DFT results

r²SCAN predicts that inverse Heusler Fe2RuSi has a nearest neighbours (Fe–Fe) of 2.50 Å, a nearest neighbours (Fe–Ru) of 2.50 Å and a nearest neighbours (Fe–Si) of 2.50 Å.
r2SCAN+rVV10 predicts that C3H10N10O (P-1, triclinic) has a nearest neighbours (H–N) of 1.01 Å, a nearest neighbours (C–H) of 1.09 Å, a nearest neighbours (O–N) of 1.27 Å, a nearest neighbours (N–N) of 1.28 Å and a nearest neighbours (C–N) of 1.32 Å.
r²SCAN predicts that SrAgRu2O8 (C2/m, monoclinic) has a nearest neighbours (Ru–O) of 1.74 Å, a nearest neighbours (Ag–O) of 2.21 Å and a nearest neighbours (Sr–O) of 2.51 Å.
r²SCAN predicts that K2CrWN4 (P1, triclinic) has a nearest neighbours (Cr–N) of 1.81 Å, a nearest neighbours (W–N) of 1.86 Å and a nearest neighbours (K–N) of 2.87 Å.
r2SCAN+rVV10 gives RbPdNpSe3 (P21/m, monoclinic) a nearest neighbours (Pd–Se) of 2.47 Å, a nearest neighbours (Np–Se) of 2.80 Å and a nearest neighbours (Rb–Se) of 3.47 Å.
r²SCAN gives V5Sn (Cmmm, orthorhombic) a nearest neighbours (V–V) of 2.53 Å and a nearest neighbours (V–Sn) of 2.70 Å.
r2SCAN+rVV10 gives Ba12Rh5Ag (C2/m, monoclinic) a nearest neighbours (Ba–Rh) of 3.03 Å and a nearest neighbours (Ba–Ag) of 3.28 Å.
r²SCAN gives Rh5Ir (C2/m, monoclinic) a nearest neighbours (Rh–Ir) of 2.68 Å and a nearest neighbours (Rh–Rh) of 2.68 Å.